With r2SCAN+U, we obtain for MgNi₄O₈ (Imm2) a D_calc of 4.88 g cm⁻³ and an E_hull (compound itself excluded from the hull) of 89 meV per atom.